DFT (PBEsol) gives monoclinic Ga3Al2As5(010) in No. 8 (slab thickness = 6.0 Å) a valence band maximum below the vacuum level of 5.18 eV.

DFT (PBEsol) predicts that a silicon substitutional on gallium in trigonal LiPdGaCl6 in No. 163 (1 out of 4) has a substitution energy of -0.11 eV.

DFT (PBEsol) predicts that Ge substituting for Sb (next to 8 Cu and 4 Ni) in Ni3Cu3Sb2 in P-4m2 (1 in 8) has a substitution energy of -0.39 eV.

DFT (PBEsol) predicts that a sheet of SnPtSe2S2 has a unit cell dimension a of 3.665 Å, a b lattice parameter of 6.321 Å, an average nearest-neighbour interatomic distance of 2.463 Å, a distance between the outermost atomic planes of 3.105 Å, a S–neighbour distance averaged over the 3 closest atoms of 2.452 Å and a Se–neighbour distance averaged over the 3 closest atoms of 2.623 Å.

DFT (PBE) gives hexagonal close-packed zinc(0001) (slab thickness = 7.4 Å) a work function Φ of 4.22 eV. As measured, it has a work function of 4.26 eV ((0001) face, photoelectric).

DFT (PBE) gives W2MoS3O6 in Cmmm a formation energy per atom of -1.18 eV/atom.

HSE06@PBE gives monoclinic YInB2N4(010) in No. 8 (slab thickness = 5.8 Å) a calculated band gap of 1.89 eV.

r2SCAN meta-GGA gives the (100) surface of HfZrO4 in Pmmn (7.1 Å film) a valence band maximum below the vacuum level of 5.95 eV.